Q: What does harmonic transition-state theory on optB88-vdW//rev-vdW-DF2 give for boron-assisted abstraction MoO2Br2* + B* → MoO2Br* + BBr* on Mo(321) precovered with 16.2 B per nm² (in-plane cell area 1.11 nm²) (remark: the same calculation in rev-vdW-DF2 missed its lab check on clean surfaces' barriers; it may split as it lands; the search may have missed a lower arrangement of the layer; may be too fast, as any rise to the separated fragments isn't counted)?
A: The base-10 logarithm of the per-site forward rate constant in s⁻¹ at 200 °C and unit coverages is 2.5, the base-10 logarithm of the per-site forward rate constant in s⁻¹ at 300 °C and unit coverages is 4.4 and the base-10 logarithm of the per-site forward rate constant in s⁻¹ at 400 °C and unit coverages is 5.8.

Q: What does r²SCAN give for a Zn atom (bonded to 5 O; 3.60 Å from the defect) at interstitial H (charge -1; as a hydroxyl; nearest metals Zn at 2.4 Å, Zn at 2.5 Å, In at 2.9 Å, Zn at 3.0 Å and In at 3.1 Å) in a-In-Zn-O (cation ratio In:Zn = 1:2) (remark: such values missed their lab check; a learned potential made the glass; it may ionize in a larger cell; metals trap two of the electrons, and in HSE06 such forms are almost never as stable as charge +1; includes a lasting rearrangement of the glass)?
A: The nuclear quadrupole coupling constant C_Q of ⁶⁷Zn is -14.3 MHz and the quadrupole asymmetry parameter η is 0.22.

Q: What does r²SCAN give for an O atom (bonded to 3 Ga; 2.89 Å from the defect) at an O vacancy (charge +2; the missing O was bonded to 3 Ga; nearest metals Ga at 1.6 Å, Ga at 2.2 Å, Ga at 2.6 Å, Ga at 3.3 Å and Ga at 3.4 Å) in a-Ga-Zn-O (cation ratio Ga:Zn = 5:1) (remark: not checked against measurements; a learned potential made the glass; includes a lasting rearrangement of the glass; without the cell's charged background, about 0.2 eV higher per unit of positive charge; with the core hole its sign may differ)?
A: The O 1s binding energy shift in the initial-state approximation, relative to the O mean in the pristine film is 0.29 eV and the initial-state ΔBE(O 1s) vs. the same atom without the defect is 0.01 eV.

Q: What does r2SCAN+rVV10 give for the etch step F2(g) → F (on a further H) + F (on a further Si), with the surface's Si-H parted, which frees HF (the first reaction of F2 near the Si-H end group's bond of (*Si)(*SiH)2SiH) on H-terminated Si(110) (one H per surface Si atom) (simulation cell of 1.25 nm²) (remark: its k-points omit Γ, so the gap may be too wide)?
A: The vacuum-referenced highest occupied eigenvalue of the slab prior to the step is -5.31 eV and the vacuum-aligned LUMO level of the starting slab is -3.23 eV.

Task: estimate the r2SCAN+rVV10//rev-vdW-DF2 result for the bond scission of adsorbed CHCHCCHCHCHCCH that gives CHCHCCHCHCHCC* and H* on rhodium (100) (remark: not checked against measurements).
Answer: ΔE_rxn (species adsorbed separately) 0.11 eV

Q: What does rev-vdW-DF2 with HSE06 band edges give for Cd on Te's site in alpha-TeO2 (P41212) (with the pure elements as reservoirs) (remark: not checked against measurements)?
A: The midgap formation energy is 0.23 eV and the ground-state defect charge for EF − EV = Eg/2 is -2 e.

Q: What does PBEsol ΔSCF on r2SCAN+rVV10 geometries give for a surface N atom (bonded to 3 Ga, and to Al of the adsorbate; level with the adsorbate-free surface's top heavy atom) beside intact adsorbed AlMe2Cl on GaN(10-10) (clean surface) (adsorbate coverage of 1.01 per nm²) (remark: its lab check passed, but had no case like this; at best metastable, as a reacted form is lower)?
A: The N 1s binding energy (referenced to the vacuum level of the adsorbate-free surface, calibrated to one measured line) is 401.86 eV and the N 1s binding energy shift relative to the substrate peak is -0.22 eV.

Task: estimate the rev-vdW-DF2 on r2SCAN+rVV10 geometries result for the reaction Nb-O + H2 → Nb-H + H-O of one molecule with one Nb-O bond in Nb2O5 in non-crystalline form (one representative site, d(Nb–O) = 1.86 Å, ∠Nb–O–Nb = 145°, attacked Nb bound to 6 O, leaving O to 2 Nb) (remark: barely checked against measurements; a learned potential made the glass; other bonds change too; probably about 0.2 eV too low, to judge by coupled cluster on molecules; the search is unsure in glasses with a metal; reducing the cations instead may be far more favourable; the attacked bond doesn't fully break).
Answer: transition-state energy relative to the gas-phase molecule and pristine glass 1.52 eV and barrier to reaction from the molecule's energetically most favourable state beside the bond 1.38 eV

Task: estimate the binary-encounter-Bethe (BEB) theory on G0W0 levels//ωB97X-D3(BJ) result for gaseous Al(vinyl) (name: vinylaluminium) (remark: this method missed its lab check).
Answer: total electron-impact ionization cross section at the peak 9.25 Å²

Q: What does RPBE on r2SCAN geometries give for Ge diffusion via vacancies in Nb2N (P-31m) (Nb-site species + V_Nb pair, chemical-potential range cut off by elemental precipitation or spontaneous vacancies, stability against other compounds not imposed) (remark: the same calculation in r2SCAN missed its lab check; diffusion in real samples may be far faster)?
A: The activation energy for diffusion including vacancy formation in the niobium-rich limit is 5.03 eV and the activation energy for diffusion including vacancy formation in the nitrogen-rich limit is 3.81 eV.

Q: What does rev-vdW-DF2//r2SCAN+rVV10 give for the reaction Ni* + F* + HCOOH(g) → Ni(HCOO)* + HF(g) at a top Ni atom (originally bonded to 5 F) on NiF2(110) (1.20 nm² cell) (remark: not checked against measurements)?
A: The energy change on ligand uptake is -0.70 eV.

Q: What does r2SCAN+rVV10 give for the ligand transfer F* + SiF2Cl2 → Cl* + SiF3Cl, which hands Cl to a top Zn atom (originally bonded to 4 F and 1 O) on fluorinated wurtzite ZnO(10-10), with 11.9 F per nm² (1.34 nm² cell) (remark: not checked against measurements; the surface is metastable, as it has a lower form)?
A: The binding energy of the reactant on the surface before reaction (negative if bound) is -0.49 eV, the overall reaction energy, separated reactants to separated products is -1.10 eV, the energy of the adsorbed product state with respect to the separated reactants is -1.55 eV and the product desorption energy is 0.45 eV.

Q: What does DD-PBE0 on r2SCAN geometries give for a single Ni impurity atom in densified SiO2 glass (defect charge +1, EF at mid-gap, mean over cells (lowest-energy site in each)) (remark: not checked against measurements; the glass is a bond-switching model)?
A: The E_sol (ref. free Ni atom) is -2.05 eV.

Q: What does HSE06 give for La on Al's site in alpha-Al2O3 (R-3c) (net spin 1 μB at charge +1 and 0 μB at charge 0) (remark: the carrier changes its orbital on the way; such barriers missed their lab check, and real ones can be far lower)?
A: The ΔEb for h⁺ capture (Marcus), initial charge state 0 is 0.05 eV.

Task: estimate the r2SCAN+rVV10 result for a w-Al0.67Sc0.33N(0001) capacitor with IrO2-terminated SrIrO3(001) electrodes under short-circuit boundary conditions (8 cation planes thick, ordered alloy with zigzag chains of the rarer cation, cubic perovskite SrIrO3 strained to fit the film, single domain) (remark: not checked against measurements).
Answer: algebraically smaller principal strain of the electrode made commensurate with the film (compression negative) 0.6 % and major principal strain imposed on the electrode to fit the film (positive in tension) 5.1 %

Q: What does r2SCAN molecular dynamics give for the recoil ejection of O from the surface of uncovered alpha-MoO3(010) surface (single recoil event of 10.34 eV, O knocked outward at 0° to the surface normal, starting 1.95 Å below the highest atom, 2 O-Mo bonds to the substrate, 1.29 nm² supercell at 0 K)?
A: The increase in potential energy at t = 61.06 fs is 7.83 eV, the increase in potential energy at t = 82.06 fs is 6.94 eV, the increase in potential energy at t = 105.27 fs is 8.09 eV, the increase in potential energy at t = 125.55 fs is 7.91 eV and the increase in potential energy at t = 149.55 fs is 7.92 eV.

Q: What does optB88-vdW//rev-vdW-DF2 give for the reaction Si3H8* + Cl* → SiH3SiH2SiH2* + HCl* on Si-terminated Mo3Si(110) precovered with 8.9 Cl per nm² (1.35 nm² cell) (remark: the same calculation in rev-vdW-DF2 missed its lab check on clean surfaces' barriers; the layer rearranges into a higher form than its reference, and a lower one may exist; the barrier may be too high, as the path starts above the reactants' lowest state)?
A: The energy barrier measured from the isolated adsorbed reactants is 3.79 eV.

Task: estimate the HISS result for amorphous indium gallium oxide (In:Ga = 3:1 in atomic ratio) with interstitial oxygen (avg. over sites) (remark: a learned potential made the glass; not checked against measurements; it may sooner change its charge at most sites; a lower hop is often missed).
Answer: lowest single-hop barrier (charge 0, the O-O bond passes to another pair of O) 1.81 eV

Task: estimate the r2SCAN+rVV10 result for a neutral Y atom on Ga's site in clean GaN(0001)-2×2 with Ga adatoms (1.05 nm² cell) (remark: includes a rearrangement of the surface; the dopant has lost some of that site's bonds).
Answer: mean length of the Y atom's bonds to the host (in an adatom's place) 2.83 Å

Q: What does RPBE//r2SCAN+rVV10 give for the ligand transfer F* + BCl3 → Cl* + BFCl2, which hands Cl to a top Cd atom (originally bonded to 7 F) on CdF2(111) surface (surface area of 1.50 nm² per cell) (remark: r2SCAN+rVV10 missed its lab check on barriers; a barrierless path may exist; the saddle may be that of another motion)?
A: The activation barrier relative to the adsorbed state is -0.14 eV, the transition-state energy relative to the separated reactants is -0.20 eV and the activation energy of the reverse reaction, measured from the adsorbed products is 0.58 eV.

Q: What does RPBE//rev-vdW-DF2 give for the reaction CH3CH(CH2)CH3* → CH3C(CH2)CH3* + H* on Al-terminated θ-CuAl2(001) precovered with 8.2 N per nm² (1.46 nm² cell) (remark: the surface itself rearranges; the layer rearranges into a higher form than its reference, and a lower one may exist; the layer has a lower arrangement that the search missed; the search may have missed a lower arrangement of the layer; may include a further rebuilding of the surface)?
A: The barrier height from the adsorbed reactant to the transition state is 1.20 eV.

Q: What does rev-vdW-DF2 give for the surface reaction Ti(CH3CH(CH3)O)4(a) → Ti(CH3CH(CH3)O)3(a) + CH3CH(CH3)O(a) on Si-terminated C54-TiSi2(111) with a preadsorbed H density of 13.2 nm⁻² (in-plane cell area 1.82 nm²) (remark: this method missed its lab check on clean surfaces' barriers; the surface itself rearranges; the layer has a lower arrangement that the search missed; the saddle has no imaginary mode on a rigid slab; the search may have missed a lower arrangement of the layer; may include a further rebuilding of the surface)?
A: The barrier height from the adsorbed reactant to the transition state is 1.46 eV.

Q: What does r²SCAN give for an O atom (bonded to 2 Ga and 2 Zn; 3.96 Å from the defect) at interstitial H (charge -1; as a hydroxyl; nearest metals Ga at 2.3 Å, Zn at 2.4 Å, Zn at 2.6 Å, Zn at 2.7 Å and Zn at 3.0 Å) in a-Ga-Zn-O (cation ratio Ga:Zn = 1:2) (remark: such values missed their lab check; a learned potential made the glass; metals trap two of the electrons, and in HSE06 such forms are almost never as stable as charge +1; includes a lasting rearrangement of the glass)?
A: The nuclear quadrupole coupling constant C_Q of ¹⁷O is 3.08 MHz and the quadrupole asymmetry parameter η is 0.57.

Task: estimate the HSE06 on r2SCAN+rVV10 geometries result for monoclinic (P21/c) ZrO2 where V occupies 6.25% of the cation sites and N occupies 3.12% of the anion sites (zero pressure, one Zr30V2O62N2 SQS) (remark: not checked against measurements).
Answer: calculated energy gap (counting any defect levels) 3.93 eV

Task: estimate the HSE06 result for hydrogen interstitial (H_i) in a-In-Ga-Zn-O with In:Ga:Zn = 2:3:1 (174-atom supercell, sample 6, EF at the CBM, referenced to ½H2) (remark: a learned potential made the glass; the activation energy is too high, to judge by measurements).
Answer: E_form,min + E_mig (long-range), charge +1 0.39 eV

Q: What does r²SCAN give for a vacancy of Al next to interstitial H in zinc-blende AlAs (F-43m) (charge -2, C3v symmetry, local vibrational mode: the highest of 2, mainly a stretch of As-H)?
A: The Δω_harm (H→D at the defect) is -625.6 1/cm and the ratio of harmonic wavenumbers before and after replacing the H atom in the defect with deuterium is 1.405.

Task: estimate the HSE06 on r2SCAN+rVV10 geometries result for a freestanding Hf0.5Zr0.5O2 membrane with (001) faces and 2 cation layers, derived from the tetragonal P42/nmc polymorph (2 H2O adsorbed on each side of the slab per 26 Å² cell, Hf and Zr on alternating planes, indexed to a 3.6 × 3.6 × 5.2 Å bulk cell) (remark: the same calculation in r2SCAN+rVV10 missed its lab check; it may have no barrier to the lower form; the bare film was held to its symmetry; only metastable).
Answer: E_ads per H2O on the clean slab (negative if exothermic) -0.839 eV

Task: estimate the HSE06 ΔSCF on r2SCAN geometries result for the Be–Mg complex (BeSi–MgSi) in 4H-SiC (4H polytype, charge -2, on the Si site with 4 C at 1.88 to 1.89 Å, atom: Be with 4 C at 1.77 to 2.11 Å, part of the defect) (remark: such values missed their lab check, which had only other elements; the ground state's spin is unsure).
Answer: ΔEB(Be 1s) relative to Be_Si (q = -2) 0.31 eV

Task: estimate the r²SCAN result for polar orthorhombic (Pca21) HfO2 with Sr on 6.25% of the cation sites and W on 6.25% of the cation sites (stress-free, one quasi-random Hf28Sr2W2O64 cell).
Answer: one third of the trace of the static dielectric tensor at fixed strain 24.7, static dielectric constant along the long a axis at fixed strain 20.9, strain-clamped static dielectric constant εbb 27.4 and static dielectric constant parallel to the polarization axis c at constant strain 25.6

Task: estimate the optB88-vdW//rev-vdW-DF2 result for the reaction Mo(N(CH3)2)4(NH2)* → Mo(N(CH3)2)4* + NH2* on Mo/N-terminated β-Mo2N(001) (remark: this method puts whole depositions too far uphill).
Answer: ΔE_rxn (species adsorbed separately) 0.11 eV

Task: estimate the PW6B95-D3(BJ)//ωB97X-D3(BJ) result for the gas-phase proton-transfer reaction WOCl3F + HF → WOCl2F2 + HCl (remark: the same calculation in ωB97M-V missed its lab check on transition metals' reaction enthalpies).
Answer: ΔH of reaction at 298 K -23.0 kJ mol⁻¹

Q: What does HSE06 on r2SCAN geometries give for an O atom (bonded to 2 In and 1 Ga; 3.35 Å from the defect) at two interstitial H from a split H2 (charge 0; as one H on metal and a hydroxyl; the metals nearest to either H are In at 1.8 Å, Ga at 2.6 Å, In at 2.7 Å, In at 2.7 Å and In at 2.8 Å) in amorphous In-Ga oxide (In:Ga = 2:1) (remark: such values missed their lab check; a learned potential made the glass)?
A: The nuclear quadrupole coupling constant C_Q of ¹⁷O is 3.68 MHz.